First-principles data

CsKLi$_2$O$_2$ [No. 8] was studied in N12, where its formation energy equals -1.27 eV/atom.

Na2LiSbSe4 [I-4] was studied in r2SCAN meta-GGA, where its formation energy equals -0.88 eV/atom.

Within r²SCAN+rVV10, SrCd$_5$O$_6$ [No. 12] is found to have a formation energy of -1.60 eV/atom.

Within DFT-LDA, BiAlTe$_3$ [No. 11] is found to have a formation energy of -0.19 eV/atom.

Within DFT (PBEsol), Rb$_2$LuGaCl$_6$ [No. 148] is found to have a formation energy of -1.89 eV/atom.

Hg4ZnS3Se2 [R3m] was studied in r²SCAN+SOC, where its formation energy equals -0.38 eV/atom.

Mg$_3$ZnAl$_3$Ge$_2$ [No. 189] was studied in PET-MAD-S 1.6 (machine-learned potential), where its formation energy equals -0.12 eV/atom.

MgHgC$_4$N$_4$S$_4$ [No. 82] was studied in rVV10 (remark: doubtful: it includes the strain energy of another functional's geometry), where its formation energy equals -0.15 eV/atom.

Within PET-OMAD-S (machine-learned potential), Na$_2$InAlSe$_2$S$_2$ [No. 5] is found to have a formation energy of -0.96 eV/atom.

Within DFT-LDA, Al$_5$P$_2$As$_2$Sb [No. 119] (remark: doubtful: it includes the strain energy of another functional's geometry) is found to have a formation energy of -0.42 eV/atom.

Within MACE-MPA-0 (machine-learned potential), Sn2Si3C4Ge [I-4m2] is found to have a formation energy of 0.34 eV/atom.

Within PET-OMAD-S (machine-learned potential), RuB [Immm] is found to have a formation energy of -0.34 eV/atom.